DFT results

formula; method; remark; result
D8m W₅Si₃(110)/cubic C(111) stack, fit 3; r²SCAN+rVV10 with HSE06 band edges; this method failed a lab check: a barrier's change between two metals on one substrate; "electron injection barrier 4.32 eV; hole injection barrier 0.983 eV"
Fm-3m Au(111) on P212121 GeF2(101); r²SCAN+rVV10 with HSE06 band edges; this method failed a lab check: a barrier's change between two metals on one substrate; "electron injection barrier 2.41 eV; hole injection barrier 2.73 eV"
monolayer MoSSe (Se side down) on ZrN(100); r²SCAN+rVV10 with HSE06 band edges; this method failed a lab check: a barrier's change between two contacts, against spectra; "electron injection barrier 0.320 eV; hole injection barrier 1.63 eV"
single-layer MoSSe (Se side down)/TiTe₂ interface; r²SCAN+rVV10 with HSE06 band edges; this method failed a lab check: a barrier's change between two contacts, against spectra; "electron injection barrier 1.30 eV; hole injection barrier 0.643 eV"
Fm-3m NbN(100) on Fm-3m NaI(100); r²SCAN+rVV10 with HSE06 band edges; this method failed a lab check: a barrier's change between two metals on one substrate; "electron injection barrier 0.783 eV; hole injection barrier 3.69 eV"
body-centered cubic W(100)/rhombohedral LaCuO₂(01-12) stack; r²SCAN+rVV10 with HSE06 band edges; this method failed a lab check: a barrier's change between two metals on one substrate; "electron injection barrier 1.50 eV; hole injection barrier 2.32 eV"
Cmcm ZrSi(010) on Pm-3m SrTiO3(100); r²SCAN+rVV10 with HSE06 band edges; this method failed a lab check: a barrier's change between two metals on one substrate; "electron injection barrier 0.325 eV; hole injection barrier 3.01 eV"
amorphous PTaO₅–GaN interface; r²SCAN with hybrid band edges; "a learned potential made the glass; this method failed a lab check: barrier for electrons"; conduction band offset (barrier for electrons) 2.15 eV
NaCl-type TbAs(100)/cubic ZnS(110) stack; r²SCAN+rVV10 with HSE06 band edges; "this method failed a lab check: a barrier's change between two metals on one substrate; 4f levels left out"; "electron injection barrier 1.52 eV; hole injection barrier 1.89 eV"
hexagonal Nb₃Te₄(11-20)/monoclinic V₂O₅(001) stack; r²SCAN+rVV10 with HSE06 band edges; this method failed a lab check: a barrier's change between two metals on one substrate; "electron injection barrier 0.317 eV; hole injection barrier 2.52 eV"
I4/mmm In(001) on I-4 ZnIn2Se4(100); r²SCAN+rVV10 with HSE06 band edges; this method failed a lab check: a barrier's change between two metals on one substrate; "electron injection barrier 0.179 eV; hole injection barrier 1.64 eV"
face-centered cubic Pt(110)/tetragonal Ag₂BaGeS₄(100) stack; r²SCAN+rVV10 with HSE06 band edges; this method failed a lab check: a barrier's change between two metals on one substrate; "electron injection barrier 1.27 eV; hole injection barrier 0.360 eV"
fcc Cu(111)/orthorhombic AlGaN₂(010) [wurtzite (10-10)] stack, fit 4; r²SCAN+rVV10 with HSE06 band edges; this method failed a lab check: a barrier's change between two metals on one substrate; "electron injection barrier 2.16 eV; hole injection barrier 2.23 eV"
face-centered cubic Th(100)/cubic SrO(100) stack; r²SCAN+rVV10 with HSE06 band edges; this method failed a lab check: a barrier's change between two metals on one substrate; "electron injection barrier 0.151 eV; hole injection barrier 4.62 eV"
Pt(111) on top of In₂O₃(0001) (corundum type); r²SCAN+rVV10 with HSE06 band edges; -; electron injection barrier 0.712 eV
ScSi on a ZnS(001) substrate; r²SCAN with HSE06 band edges; "this method failed a lab check: a barrier's change between two contacts on one III–V crystal; this method failed a lab check: a barrier's change between two nitrides or other such compounds on Si or Ge"; "electron injection barrier 1.09 eV; hole injection barrier 2.27 eV"